Calculated properties

[DFT-PBEsol] Mg₃Y₃AuAgCu in P3, neutral Bᵢ, 27 atoms/cell: average DOS within approximately ±0.4 eV of the Fermi level = 0.744 states/eV per atom
[DFT-PBEsol] BaAlGe in P6̄m2, neutral V_Al, 24 atoms/cell: average DOS within approximately ±0.4 eV of the Fermi level = 0.554 states/eV per atom
[DFT-r2SCAN] Mg6In2Ga in P-62m, neutral Mg vacancy (13-fold site), 27-atom cell: average DOS within approximately ±0.4 eV of the Fermi level = 0.309 states/eV per atom
[r²SCAN+SOC] Sr₂PdCu₄Sb₃ in C222: average DOS within approximately ±0.4 eV of the Fermi level = 0.273 states/eV per atom
[DFT-HSE06] Hf4MoC5 in R-3m: average DOS within approximately ±0.4 eV of the Fermi level = 0.153 states/eV per atom
[DFT (LDA)] Co₃Ni₂Cu₂ in R3m, Ir_Co (next to 9 Co and 3 Ni), doped with 16.7% iridium: average DOS within approximately ±0.4 eV of the Fermi level = 1.133 states/eV per atom, DOS spin polarization near EF = -48.47 %, total spin moment ms of the cell = 10.08 μB, largest atomic spin magnetic moment = 1.593 μB
[r²SCAN+rVV10] WTiMo2Te8 in P-6m2, I substituting for Te (site 1 of 4), 1 in 24: average DOS within approximately ±0.4 eV of the Fermi level = 0.349 states/eV per atom
[DFT-r2SCAN] ordered Ta₀.₈₇₅Nb₀.₁₂₅C in P2/m: average DOS within approximately ±0.4 eV of the Fermi level = 0.296 states/eV per atom
[r²SCAN+SOC] Y8PSe4S3 in R-3m, neutral Se interstitial, 32-atom cell: average DOS within approximately ±0.4 eV of the Fermi level = 0.346 states/eV per atom
[HISS] Sn₃CuO₄, P_O (next to 4 Sn) in a sheet, site fraction 1/16: average DOS within approximately ±0.4 eV of the Fermi level = 0.228 states/eV per atom
[DFT-PBEsol] Ba₂NiGe in R3m, neutral V_Ba (site 2 of 2), 28 atoms/cell: average DOS within approximately ±0.4 eV of the Fermi level = 0.884 states/eV per atom
[DFT-HSE06] rhombohedral Mn₅Al₈, Hg_Al (next to 8 Al and 3 Mn), site fraction 1/16: average DOS within approximately ±0.4 eV of the Fermi level = 0.392 states/eV per atom, DOS spin polarization near EF = -22.32 %, total spin moment ms of the cell = 36.87 μB, largest atomic spin magnetic moment = 4.047 μB
[WC] NbTa8 in I4/mmm: average DOS within approximately ±0.4 eV of the Fermi level = 1.355 states/eV per atom
[r²SCAN+SOC] Au₂Ga₂Sb in P6₃/mmc, neutral V_Sb, 30 atoms/cell: average DOS within approximately ±0.4 eV of the Fermi level = 0.338 states/eV per atom
[DFT-PBEsol] Sc₄S₃ in Cmmm, Te_S (site 1 of 2), site fraction 1/12: average DOS within approximately ±0.4 eV of the Fermi level = 0.553 states/eV per atom
[DFT-r2SCAN] Zr₂WCr₂Mo in C2/m: average DOS within approximately ±0.4 eV of the Fermi level = 0.660 states/eV per atom, ΔE_mix vs. R3̄m Zr₂WMo₃ and R3̄m Zr₂WCr₃ = 10.12 meV atom⁻¹
[DFT-HSE06] Ti₂Nb₃CN₄ in P6̄m2, neutral V_N (next to 3 Nb and 3 Ti), 40 atoms/cell: average DOS within approximately ±0.4 eV of the Fermi level = 0.272 states/eV per atom
[DFT-r2SCAN] NiSn2 in I4/mcm: average DOS within approximately ±0.4 eV of the Fermi level = 0.427 states/eV per atom
[MS0] Ti₆PtAu in Pm3̄, neutral Ti_Au, 32 atoms/cell: average DOS within approximately ±0.4 eV of the Fermi level = 1.206 states/eV per atom
[DFT-r2SCAN] AuCu₅Ga₂ in I4/mmm, Li_Cu (next to 8 Cu and 4 Ga), site fraction 1/20: average DOS within approximately ±0.4 eV of the Fermi level = 0.284 states/eV per atom
[PBEsol+SOC] La₂PdPtGa₄Al₈ in I4/mmm: average DOS within approximately ±0.4 eV of the Fermi level = 0.222 states/eV per atom, ΔE_mix vs. P4/mmm LaPdGa₂Al₄ and P4/mmm LaPtGa₂Al₄ = 1.647 meV atom⁻¹
[optB88-vdW] ScZn₂ in P6₃/mmc, Mg_Zn (6-fold site), site fraction 1/24: average DOS within approximately ±0.4 eV of the Fermi level = 0.895 states/eV per atom
[DFT-r2SCAN] Pt4Ni3Cu9 in Amm2: average DOS within approximately ±0.4 eV of the Fermi level = 0.585 states/eV per atom, DOS spin polarization near EF = -38.57 %, largest atomic spin magnetic moment = 0.877 μB
[r²SCAN+SOC] NiAu3As8 in R-3: average DOS within approximately ±0.4 eV of the Fermi level = 0.404 states/eV per atom